Within r2SCAN-D4//ωB97X-D3(BJ), the gas-phase dissociation ZrO(OH) → ZrO + OH (remark: not checked against measurements; a ground state's spin is unsure) is found to have a BDE(0 K) of 5.17 eV.

the gas-phase dissociation Si2H3 → SiH2Si + H (parent molecule: disilenyl radical) was studied in PBE0-D3(BJ)//ωB97X-D3(BJ) (remark: not checked against measurements), where its BDE(0 K) equals 2.83 eV.

the gas-phase dissociation ZnClBr → ZnBr + Cl was studied in CCSD(T)//ωB97X-D3(BJ) (remark: not checked against measurements), where its BDE(0 K) equals 4.44 eV.

the gas-phase dissociation BH2(NH2) → BH2 + NH2 was studied in ωB97M-V//ωB97X-D3(BJ) (remark: not checked against measurements), where its BDE(0 K) equals 6.11 eV.

vapor-phase HfCl(OH)2 splitting into neutral HfCl(OH) and OH fragments was studied in r2SCAN-D4//ωB97X-D3(BJ) (remark: not checked against measurements; the spin-orbit correction may lower a closed shell slightly too much), where its BDE(0 K) equals 5.74 eV.

the Os–O bond in gas-phase OsO was studied in PBE0-D3(BJ)//ωB97X-D3(BJ) (remark: not checked against measurements; a ground state's spin is unsure; lacks the spin-orbit correction), where its BDE(0 K) equals 5.01 eV.

Within ωB97M-V//ωB97X-D3(BJ), the gas-phase dissociation MeNH2 → CH3 + NH2 (parent molecule: methylamine) (remark: not checked against measurements) is found to have a BDE(0 K) of 3.58 eV.

the vapor-phase elimination of atomic H from C2H3Cl to give CHClCH (parent molecule: chloroethylene) was studied in PBE0-D3(BJ)//ωB97X-D3(BJ) (remark: not checked against measurements), where its BDE(0 K) equals 4.63 eV.

Within PBE0-D3(BJ)//ωB97X-D3(BJ), the vapor-phase elimination of atomic H from AsH2(NCO) to give AsH(NCO) (remark: not checked against measurements) is found to have a BDE(0 K) of 2.82 eV.

Within ωB97M-V//ωB97X-D3(BJ), the gas-phase dissociation CrCp → Cr + Cp (remark: not checked against measurements) is found to have a BDE(0 K) of 2.51 eV.

Within B2GP-PLYP-D3(BJ)//ωB97X-D3(BJ), vapor-phase W(CO)4(NH3) splitting into neutral W(CO)4 and NH3 fragments (remark: not checked against measurements) is found to have a BDE(0 K) of 1.62 eV.

Within r2SCAN-D4//ωB97X-D3(BJ), the gas-phase dissociation AcOtBu → CH3C(O)OC(CH3)2 + CH3 (parent molecule: tert-butyl acetate) (remark: not checked against measurements) is found to have a BDE(0 K) of 3.30 eV.

the gas-phase dissociation MoO2Cl2(NHMe2) → MoO2Cl2 + HNMe2 was studied in B2GP-PLYP-D3(BJ)//ωB97X-D3(BJ) (remark: not checked against measurements), where its BDE(0 K) equals 1.01 eV.

the vapor-phase elimination of atomic Cl from NbCl5 to give NbCl4 was studied in r2SCAN-D4//ωB97X-D3(BJ) (remark: not checked against measurements), where its BDE(0 K) equals 3.12 eV.

the gas-phase dissociation Fe(CO)4(NCMe) → Fe(CO)3(NCMe) + CO (NCMe: acetonitrile) was studied in PBE0-D3(BJ)//ωB97X-D3(BJ) (remark: not checked against measurements; the double hybrid and the other functionals disagree), where its BDE(0 K) equals 1.13 eV.

the vapor-phase elimination of atomic O from TeOF4 to give TeF4 was studied in PBE0-D3(BJ)//ωB97X-D3(BJ) (remark: not checked against measurements), where its BDE(0 K) equals 1.65 eV.